Relaxed structures from a DFT study of the reaction Cl* + H* → HCl(g) (recombinative desorption) at two top atoms that face each other across a trough (Al-Cl and N-H) on otherwise clean AlN(10-10)

They can include metastable forms, forms that only their symmetry keeps from distorting, and reference structures, such as a clean host or a free molecule. Many lattices were held, and may come from another functional. Learned potentials proposed many of the starting structures, and made any amorphous part.

A slab (48 Al, 1 Cl, 17 H and 48 N atoms), relaxed in r2SCAN+rVV10 with the first 48 atoms held:
114
Lattice="12.4152 0 0 0 9.9456 0 0 0 22.5" pbc="T T F"
H 0 4.48 6
H 3.104 4.48 6
H 6.208 4.48 6
H 9.311 4.48 6
H 0 9.453 6
H 3.104 9.453 6
H 6.208 9.453 6
H 9.311 9.453 6
H 0 2.213 6.542
H 3.104 2.213 6.542
H 6.208 2.213 6.542
H 9.311 2.213 6.542
H 0 7.186 6.542
H 3.104 7.186 6.542
H 6.208 7.186 6.542
H 9.311 7.186 6.542
Al 0 0 7.501
Al 3.104 0 7.501
Al 6.208 0 7.501
Al 9.311 0 7.501
N 0 1.898 7.501
N 3.104 1.898 7.501
N 6.208 1.898 7.501
N 9.311 1.898 7.501
Al 0 4.973 7.501
Al 3.104 4.973 7.501
Al 6.208 4.973 7.501
Al 9.311 4.973 7.501
N 0 6.871 7.501
N 3.104 6.871 7.501
N 6.208 6.871 7.501
N 9.311 6.871 7.501
Al 1.552 2.486 8.397
Al 4.656 2.486 8.397
Al 7.76 2.486 8.397
Al 10.863 2.486 8.397
N 1.552 4.385 8.397
N 4.656 4.385 8.397
N 7.76 4.385 8.397
N 10.863 4.385 8.397
Al 1.552 7.459 8.397
Al 4.656 7.459 8.397
Al 7.76 7.459 8.397
Al 10.863 7.459 8.397
N 1.552 9.357 8.397
N 4.656 9.357 8.397
N 7.76 9.357 8.397
N 10.863 9.357 8.397
N 1.563 1.873 10.184
N 4.656 1.873 10.173
N 7.748 1.873 10.184
N 10.863 1.873 10.182
Al 1.549 4.93 10.191
Al 4.656 4.93 10.192
Al 7.763 4.93 10.191
Al 10.863 4.931 10.195
N 1.547 6.846 10.171
N 4.656 6.846 10.173
N 7.764 6.846 10.171
N 10.863 6.845 10.174
Al 1.554 9.915 10.197
Al 4.656 9.922 10.187
Al 7.758 9.915 10.197
Al 10.863 9.91 10.2
Al 3.098 7.446 11.026
Al 6.213 7.446 11.026
Al 9.315 7.451 11.041
Al 12.412 7.451 11.041
Al 0.007 2.476 11.052
Al 3.124 2.482 11.077
Al 6.187 2.482 11.077
Al 9.304 2.476 11.052
N -0.001 4.361 11.082
N 3.1 4.365 11.066
N 6.212 4.365 11.066
N 9.313 4.361 11.082
N 0.005 9.336 11.091
N 3.119 9.333 11.1
N 6.192 9.333 11.1
N 9.307 9.337 11.091
N 3.079 6.82 12.843
N 6.233 6.821 12.843
N 0.008 1.846 12.891
N 9.303 1.846 12.891
N 3.137 1.863 12.895
N 6.174 1.863 12.895
Al 3.099 4.906 12.923
Al 6.213 4.906 12.923
N 9.316 6.817 12.87
N 12.41 6.817 12.87
Al 3.064 9.927 12.924
Al 6.247 9.927 12.924
Al 0 4.913 12.951
Al 9.311 4.913 12.951
Al -0.001 9.895 12.967
Al 9.312 9.895 12.967
Al 1.574 2.584 13.539
Al 7.738 2.584 13.539
Al 10.863 2.587 13.526
Al 4.656 7.392 13.508
Al 1.541 7.555 13.508
Al 7.77 7.555 13.508
Al 10.863 7.554 13.52
N 1.553 4.339 13.709
N 7.758 4.339 13.709
N 10.863 4.338 13.719
N 4.656 4.42 13.685
N 4.656 9.219 13.748
N 1.56 9.304 13.732
N 7.751 9.304 13.732
N 10.863 9.304 13.729
Al 4.655 2.613 13.812
H 4.655 9.592 14.704
Cl 4.653 1.799 15.83
